Formula & Space group & System & Method & Remark & Result \\
\hline
ordered Si₀.₅Ge₀.₅ & P3m1 & - & GLLB-SC & - & theoretical direct gap E_g,dir 0.874 eV \\
TiNiSi₂ & P4/mmm & - & DFT (PBE) & - & density of states within about 0.2 eV of the Fermi energy 0.485 states/eV per atom \\
tetragonal NaNbO3 & P4/mbm & +2% biaxial strain in the (110) plane & DFT (PBEsol) & doubtful & electron band mass 0.40 m0 \\
1T-cobalt ditelluride & - & - & rev-vdW-DF2 & - & density of states within about 0.2 eV of the Fermi energy 0.505 states/eV per atom; ⟨v_F⟩ 5.680 10⁵ m/s; energy per atom referenced to the Pnnm structure -22.58 meV atom⁻¹ \\
MnVO4 & Cmmm & - & r2SCAN meta-GGA & - & density of states within about 0.2 eV of the Fermi energy 0.275 states/eV per atom; spin polarization near E_F 99.96 %; largest atomic spin magnetic moment 3.090 μ_B \\
τ-manganese aluminum & P4/mmm & - & LDA (VWN) & - & theoretical E_gap 0.00 eV \\
SnSi₂Ge₃ & P3m1 & under uniaxial strain of -2% in the [0001] direction & DFT (PBEsol) & - & volume per atom 23.4 Å³ per atom \\
ScYAl2O6 & R32 & - & SCAN & - & electron band mass 3.11 m0 \\
Cu₂CdSnTe₂S₂ & Fmm2 & under biaxial strain of +2% in the (001) plane & HSE06+D3(BJ)-ATM & - & theoretical E_gap 0.53 eV \\
Sb₂SSeI₂ & Pmn2₁ & [100], [001] shear strain component = +1.8% & PBE+D3(BJ) & - & average nearest-neighbor distance 2.761 Å; d_min(I–first shell) 3.118 Å; maximum first-shell bond length around iodine 3.159 Å \\
ordered Mg₀.₅Hg₀.₅Te₀.₂₅Se₀.₇₅ & R3m & - & DFT (PBEsol) & doubtful & G_VRH 11.72 GPa; VRH-averaged elastic modulus E 32.38 GPa; stiffness matrix element C11 64.89 GPa; stiffness matrix element C12 40.97 GPa; stiffness matrix element C13 31.66 GPa; stiffness matrix element C33 69.80 GPa \\
MgCuZn₄O₆ & P3m1 & under biaxial strain of -3% in the (0001) plane & DFT (PBE) & - & strain perpendicular to the (0001) plane 2.890 % \\